First-principles data

| Formula | Symmetry | Case | Theory | Remark | Result | experiment |
|---|---|---|---|---|---|---|
| Co3Fe2 | No. 166 | (10-11)-oriented surface, slab thickness = 6.4 Å | PBEsol | not the ground state | E_surf 2.87 J m⁻² | - |
| InAlN2 | No. 65 | - | TASK | - | computed energy gap 2.47 eV | Al0.5In0.5N (alloy, wurtzite, P63mc): optical gap = 2.56 eV (film, sputtered on sapphire, degenerate n-type 10^20-10^21 cm-3, Burstein-Moss shifted) |